Computed values

Compound & Case & Theory & Remark & Result \\
\hline
dimerized Ge(100)-(2×1), θ(H) = 1 ML, one H on every dimer atom & reaction Ge-H* + Ti(OiPr)4 → Ge-Ti(OiPr)3* + iPrOH (ligand exchange on a hydrogen-ended surface), 1.28 nm² cell & rev-vdW-DF2//r2SCAN+rVV10 & not checked against measurements; crowded by its periodic images; the saddle may be that of another motion & activation energy with respect to the adsorbed reactant 0.71 eV; TS energy vs. separated reactants -0.03 eV; reverse activation energy from the adsorbed products 0.31 eV \\
Si(111), with one F on each top Si atom & etch step (*Si)3Si• + PF5(g) → (*Si)3SiF + PF4(g) (the dangling bond taking F from PF5), 1.15 nm² cell & r2SCAN+rVV10 & this method missed its lab check on barriers; semilocal DFT tends to lower or remove radicals' barriers & reaction barrier with respect to the adsorbed reactant 0.82 eV; reverse activation energy from the adsorbed products 0.89 eV; overall energy barrier, desorption included (largest energy rise from any state to any later state) 0.82 eV \\
α-cristobalite SiO2(101) with 4.9 single silanols per nm² & reaction Si-O-H* + AlMe3 → Si-O-AlMe2* + CH4 (next cycle's ligand exchange; following O-H* + SiCl4 → O-SiCl3* + HCl and then O-SiCl3* + H2O → O-SiCl2(OH)* + HCl and then O-SiCl2(OH)* + H2O → O-SiCl(OH)2* + HCl and then O-SiCl(OH)2* + H2O → O-Si(OH)3* + HCl; the grafted Si is bonded to one O of the surface), 1.63 nm² cell & r2SCAN+rVV10 & this method missed its lab check on barriers & ΔE‡ relative to the adsorbed reactants 0.54 eV; energy of the transition state with respect to the infinitely separated reactants -0.71 eV; reverse activation energy relative to the adsorbed products 1.58 eV \\
amorphous Si3N4 with NH2 and NH surface densities of 4.3 and 4.3 nm⁻² & etch step (*N)3Si(OH) + H2O(g) → (*N)2Si(OH)2 + *NH (H2O breaking the Si-N back bond), at the Si that starts bonded to O at 1.65, N at 1.73, N at 1.78 and N at 1.79 Å, whose 1.79 Å bond breaks, 1.16 nm² cell & r2SCAN+rVV10 & this method missed its lab check on barriers; its edge-sharing tetrahedra may be unusually reactive; one patch of a glass that a learned potential made; one site of one small amorphous model; the surface is metastable, as it has a lower form & reaction barrier measured from the adsorbed initial state 1.04 eV; ETS (relative to separated reactants) 0.17 eV; reverse activation energy 1.89 eV \\
chlorinated monoclinic HfO2(-111), with 9.2 Cl per nm² & ligand transfer Cl* + Htfac → tfac* + HCl (tfac = trifluoroacetylacetonate), which hands tfac to a top Hf atom (originally bonded to 4 O and 3 Cl), 1.31 nm² cell & rev-vdW-DF2//r2SCAN+rVV10 & r2SCAN+rVV10 missed its lab check on barriers; a higher saddle may lie on the way; a lower path may exist; includes the strain of a crowded layer & reaction barrier with respect to the adsorbed reactant 1.36 eV; ETS relative to the separated reactants 0.90 eV; overall energy barrier, desorption included (largest energy rise from any state to any later state) 1.36 eV \\